DFT results

low-density amorphous structure of InGaZnO₄ at 4.75 grams per cubic centimetre, O atom (bonded to 2 In and 1 Zn; 3.50 Å from the defect) at interstitial H (charge -1; as a hydroxyl; nearest metals In at 2.6 Å, Zn at 2.7 Å, In at 2.7 Å, Ga at 3.0 Å and Ga at 3.1 Å); r2SCAN (remark: such values missed their lab check; a learned potential made the glass; metals trap two of the electrons, and in HSE06 such forms are almost never as stable as charge +1); ¹⁷O C_Q: 4.67 MHz; quadrupolar asymmetry parameter ηQ: 0.67